LAK gives WSnTe₄ (P6̄m2, no. 187) (remark: doubtful: it includes the strain energy of another functional's geometry) an E_form of 0.2 eV/atom.
revPBE gives AuBO₂ (R3̄m, no. 166) (remark: doubtful: it includes the strain energy of another functional's geometry) an E_form of -0.4 eV/atom.
rev-vdW-DF2 gives Ge₂Sb₂Se₅ (Cm, no. 8) an E_form of -0.2 eV/atom.
PBE predicts that HfSiCSn (R3m, no. 160) (remark: doubtful: it includes the strain energy of another functional's geometry) has an E_form of 0.3 eV/atom.